Computed values

We ran r2SCAN on r2SCAN+rVV10 geometries on a C atom (bonded to 3 C) of intact adsorbed Pt(MeCp)Me3 on GaAs(110) (clean surface) (adsorption density 0.74 nm⁻²) (remark: partly dissociated, with a bond stretched by over 18%) and found that its ground-state Bader charge of C is -0.04 e, its Bader charge on C in the core-hole state, including the charge of the hole is -1.21 e and its screening electrons gained by the adsorbate with the core hole (Bader count, which overstates charge transfer) is 0.27.
When a C atom (bonded to 3 H and N; C-N 1.47 Å; one of 2 alike) of intact adsorbed Zr(NMe2)4 on dimerized Si(100) (2×1) with a monolayer of F, one on each dimer atom (adsorption density 0.85 nm⁻²) is calculated with r2SCAN on r2SCAN+rVV10 geometries (remark: at best metastable, as a reacted form is lower), the ground-state Bader charge of C is 0.27 e, the Bader charge on C in the core-hole state, including the charge of the hole is -0.77 e, the screening electrons gained by the adsorbate with the core hole (Bader count, which overstates charge transfer) is 0.15 and the spread of initial-state C 1s binding-energy shifts over like sites (maximum minus minimum) is 0.33 eV.